SrMg3PbN4 [Cm], uniaxial strain ε = -1.5% along [001] | DFT (PBEsol) | E(ε) − E(0) 1.945 meV per atom | σ (uniaxial, tension positive) -1.093 GPa
Pb5Mg2Se2Te5 [R3m], (0001) in-plane biaxial strain of +1.5%, no out-of-plane cell relaxation | DFT (r2SCAN) | E(ε) − E(0) 4.307 meV per atom | average of the two in-plane principal stresses (tension taken as positive) 1.474 GPa
In2Al6As6BiSb [Cm], +1.5% shear strain between [100] and [010] | DFT (PBEsol) | E(ε) − E(0) 0.438 meV per atom | shear stress τ 0.365 GPa
HgZn4S2Te3 [Cm], (001) in-plane biaxial strain of -2.25%, no out-of-plane cell relaxation | Stillinger-Weber (force field) | E(ε) − E(0) 15.42 meV per atom | average of the two in-plane principal stresses (tension taken as positive) -4.595 GPa
Mg2In4AlZnSn4 [I222], biaxially strained by -0.5% in the (010) plane | DFT (PBEsol) | E(ε) − E(0) 0.276 meV per atom | average of the two in-plane principal stresses (tension taken as positive) -0.461 GPa
KNbS3 [Amm2], under uniaxial strain of -3.6% in the [001] direction, other dimensions fixed | DFT (LDA) | E(ε) − E(0) 8.858 meV per atom | σ (uniaxial, tension positive) -3.470 GPa
SrCaY4O8 [F-43m], (001) in-plane biaxial strain of -2.4%, no out-of-plane cell relaxation | PET-MAD-S 1.6 (machine-learned potential) | E(ε) − E(0) 15.10 meV per atom | average of the two in-plane principal stresses (tension taken as positive) -6.413 GPa
Cs4CdZnGe2 [C2/m], biaxially strained by +1.5% in the (001) plane | DFT (PBEsol) | E(ε) − E(0) 1.137 meV per atom | average of the two in-plane principal stresses (tension taken as positive) 0.330 GPa
Cu6InSn [P-6m2], (0001) in-plane biaxial strain of +1.5%, no out-of-plane cell relaxation | PET-OMat-S (machine-learned potential) | E(ε) − E(0) 4.276 meV per atom | average of the two in-plane principal stresses (tension taken as positive) 3.116 GPa
AlNi [C2/m], biaxially strained by +3% in the (001) plane | MACE-MPA-0 (machine-learned potential) | E(ε) − E(0) 19.03 meV per atom | average of the two in-plane principal stresses (tension taken as positive) 7.463 GPa
LiIO3 [P63], +1% uniaxial strain along [0001] | DFT (PBEsol) | E(ε) − E(0) 0.099 meV per atom | σ (uniaxial, tension positive) 0.577 GPa
La2FeAlO6 [C2/m], biaxially strained by +2% in the (001) plane | MACE-MPA-0 (machine-learned potential) | E(ε) − E(0) 8.820 meV per atom | average of the two in-plane principal stresses (tension taken as positive) 5.833 GPa
SrCu2O2 [I41/amd], +1.5% biaxial strain in the (110) plane | PET-OMAD-S (machine-learned potential) | E(ε) − E(0) 2.412 meV per atom | average of the two in-plane principal stresses (tension taken as positive) 1.872 GPa
Ni12AlP3 [P4/mmm], biaxially strained by +1.6% in the (100) plane | PET-MAD-S 1.6 (machine-learned potential) | E(ε) − E(0) 4.770 meV per atom | average of the two in-plane principal stresses (tension taken as positive) 4.353 GPa
spinel Ni2GeO4, under uniaxial strain of +3% in the [110] direction, other dimensions fixed | MACE-MPA-0 (machine-learned potential) | E(ε) − E(0) 9.137 meV per atom | σ (uniaxial, tension positive) 9.273 GPa
Pb3Sn2Se5 [I4/mmm], +1% biaxial strain in the (001) plane | DFT (r2SCAN) | E(ε) − E(0) 2.305 meV per atom | average of the two in-plane principal stresses (tension taken as positive) 1.308 GPa